compound	symmetry	theory	remark	result
CaGeIn4O8	R3m, no. 160	HSE06	doubtful	orientationally averaged effective hole mass (harmonic average) 2.231 mₑ
RbCs2As	Fm-3m, no. 225	LDA	doubtful: the gap is so narrow that the bands may be inverted	orientationally averaged effective hole mass (harmonic average) 0.753 mₑ
LiZrRhSi	F-43m, no. 216	PBEsol	-	orientationally averaged effective hole mass (harmonic average) 0.949 mₑ; Hill shear modulus 76.88 GPa; Hill-averaged Young's modulus 198.3 GPa; C11 225.0 GPa; C12 123.1 GPa
AgRbBi2S4	C2, no. 5	TASK	-	orientationally averaged effective hole mass (harmonic average) 0.887 mₑ